1. NiTi2S4 (Fd-3m): r²SCAN permittivity at 633 nm (ε1) -3.4, permittivity at 633 nm (ε2) 8.1
2. Ba₂NiIr₃Sn₄ (P4̄m2, No. 115): r²SCAN volume 23.2 Å³ per atom
3. BaSn₂O₂(OH)₂ (P2₁/m, No. 11): r²SCAN+rVV10 electrons per atom (filled shells, Ba 5p) 5.9, band centre from the valence band top (filled shells, Ba 5p) -11.58 eV, electrons per atom (filled shells, Sn 5s) 1.4, band centre from the valence band top (filled shells, Sn 5s) -4.57 eV, electrons per atom (filled shells, Sn 5p) 1.4, band centre from the valence band top (filled shells, Sn 5p) -2.94 eV
4. Cs₃AlO₃ (P2₁/c, No. 14): HSE06 calculated least direct gap 3.77 eV, calculated band gap with spin-orbit coupling 3.77 eV